First-principles data

At the hybrid DFT (HSE06) level, V_O near the SiO2/Al0.25Ga0.75N interface on the polar faces of Al0.25Ga0.75N (a-SiO2, 1.0 Å from interface 1 on metal-polar Al0.25Ga0.75N(0001), 1 Al + 1 Si nearest neighbours) (remark: one site in one model; a metastable level; this method missed its lab check; includes rebonding) shows a vertical CTL from q = +1 to q = 0 with respect to the Al0.25Ga0.75N VBM of 3.48 eV, a reorganization energy in the final charge state, q = +1 → 0 of 1.63 eV, a vertical CTL from q = 0 to q = +1 with respect to the Al0.25Ga0.75N VBM of 0.37 eV, a reorganization energy in the final charge state, q = 0 → +1 of 1.49 eV and a mass-weighted displacement ΔQ between charge states +1 and 0 of 3.9 amu^½ Å.